PET-OMAD-S (machine-learned potential) predicts that Zr₃Pd₄Sb₄ (No. 121) has an elastic modulus C44 of 45.04 GPa, a Poisson's ratio (Hill) of 0.330, a longitudinal acoustic velocity (polycrystalline average) of 4.439 km/s, a transverse sound velocity v_t of the polycrystalline aggregate of 2.239 km/s and an elastic Debye temperature θ_D of 265.3 K.

PET-MAD-S 1.6 (machine-learned potential) gives Ba5Ca (P4/mmm) an atomic volume of 59.4 A^3/atom.

OFR2 predicts that ordered Sr₂Se₀.₅S₂.₅ (No. 8) has a heat of formation of -1.72 eV per atom.

PET-OMat-S (machine-learned potential) gives Mo₄Pt₃Cu (No. 35) a heat of formation of -0.20 eV per atom.